Q: What does PBEsol give for AgCrTeF2 [P4/mmm] (spins 120° spiral)?
A: The magnetic moment is 0.00 μB/atom.

Task: estimate the HSE06 result for Nb2MoIr [Fm-3m].
Answer: calculated bandgap 0.00 eV

Task: estimate the PBEsol result for FeMnNi3 [Cmcm].
Answer: mass density 8.604 g/cc, average nearest-neighbor distance ⟨dNN⟩ 2.443 Å, lattice constant a 3.404 Å, lattice constant b 18.08 Å, unit cell dimension c 3.598 Å and ⟨d⟩ from the Mn site to its 12 NNs 2.531 Å

Q: What does r²SCAN give for Nb2Co2GeSi [Pmc21] (at 8 GPa)?
A: The calculated bandgap is 0.00 eV.

Task: estimate the PBEsol result for anatase (titanium dioxide) (-1.5% uniaxial strain along [100], other dimensions held).
Answer: median optical transition energy 5.468 eV, strain-induced change in total energy 3.368 meV per atom and uniaxial normal stress (compression negative) -5.740 GPa

Task: estimate the PBEsol result for MnAgCu2 [R-3m] (at 10 GPa).
Answer: atomic volume 12.5 Å3/atom

Task: estimate the HSE06@PBE result for TlInB2O6 [R-3].
Answer: calculated bandgap 3.19 eV

Q: What does PBEsol give for Co7Ni [Fm-3m]?
A: The atomic volume is 10.4 Å3/atom.

Task: estimate the r2SCAN+SOC result for Cr7Ge [Pm-3] (+1% biaxial strain in the (111) plane).
Answer: calculated bandgap 0.00 eV

Q: What does r²SCAN give for ThFe2Si2 [I4/mmm] (-3.6% uniaxial strain along [100], other dimensions held) (remark: without LO-TO splitting)?
A: The highest phonon wavenumber at q = 0 (without LO–TO splitting) is 453 cm-1.

Q: What does r2SCAN+rVV10 give for Mg3SnSe2Te2 [R3m]?
A: The calculated bandgap is 0.62 eV.

Task: estimate the HSE06+D3(BJ) result for CH8N4O4S [P-1] (remark: doubtful).
Answer: electron band mass 5.23 m0

Q: What does vdW-DF-cx give for Nb2Ti3Cu4 [P-3m1]?
A: The density of states N(E) averaged over approximately EF ± 0.2 eV is 1.396 states/eV per atom.

Task: estimate the LDA result for ZrSnPtS6 [P3m1] (+1% biaxial strain in the (0001) plane).
Answer: calculated bandgap 0.62 eV

Q: What does rVV10 give for C18H10Cl2O2Te2 [P21/c]?
A: The B0 is 15 GPa.

Q: What does PBEsol give for Sr2CaAsPO8 [R3m]?
A: The photon energy at which the absorption coefficient reaches 10 μm⁻¹ is 5.620 eV, the R(589 nm) is 9.727 %, the RI at 589 nm is 1.906, the extinction coefficient k at 589 nm is 0.000, the RI at 193 nm is 2.470 and the extinction coefficient k at 193 nm is 0.556.